F-modified Ge(100) (1.6 F atoms/nm² added to the clean p(2×2) buckled-dimer surface), recoil ejection of GeF from the surface, kick along the outward normal to the group GeF as a whole, which has 3 Ge-Ge bonds to the surface and whose Ge lies 1.68 Å below the highest atom, 1.28 nm² cell at 0 K, one trajectory after a recoil of 5.713 eV by r²SCAN molecular dynamics -> maximum atomic displacement in the slab as the GeF clears the surface 1.80 Å
initially adsorbate-free TiN(100) slab with O added at an areal density of 8.4 nm⁻², recoil ejection of TiO from the surface, kick along the outward normal to the group TiO as a whole with ligands that it shared with its neighbours, which has 5 Ti-N and 1 O-Ti bonds to the surface and whose Ti lies 1.80 Å below the highest atom, 0.71 nm² cell at 0 K, one trajectory after a recoil of 13.85 eV by r²SCAN molecular dynamics -> maximum atomic displacement in the slab as the TiO clears the surface 0.40 Å